First-principles data

PtPdCs4H4 (Cmmm) by mBEEF => atomic volume 28.9 Å^3/atom
SnGe3C2 (Cm), at 8 GPa by HSE06 => atomic volume 15.3 Å^3/atom
AlY3 (Pm-3m) by PET-OMat-S (machine-learned potential) => atomic volume 27.3 Å^3/atom
Zn2Sc (P6/mmm) by r2SCAN => atomic volume 17.1 Å^3/atom
Nb5Mo3 (P4/mmm) by r2SCAN+SOC => atomic volume 17.0 Å^3/atom
Ru2Mo2CN (Imm2) by r2SCAN => atomic volume 11.9 Å^3/atom
Ta3NbCN3 (P3m1) by r2SCAN => atomic volume 10.9 Å^3/atom
Sn2GeSe3 (P3m1), -0.8% biaxial strain in the (11-20) plane by SOGGA11 => atomic volume 23.8 Å^3/atom